Computed values

DFT (r2SCAN) run on Ta5Ga4 (P63/mcm) finished: partial DOS of Ta 5d states at E_F per eV and Ta atom = 0.40, partial DOS of Ga 4s states at E_F per eV and Ga atom = 0.011, partial DOS of Ga 4p states at E_F per eV and Ga atom = 0.095